CH3 adsorbed on Mo(321); detailed balance with unit sticking on optB88-vdW//rev-vdW-DF2 (remark: the same calculation in rev-vdW-DF2 missed its lab check on binding energies); lg(k$_{des}$/s⁻¹) at T = 200 °C: -12.3; lg(k$_{des}$/s⁻¹) at T = 300 °C: -7.4; lg(k$_{des}$/s⁻¹) at T = 400 °C: -4.0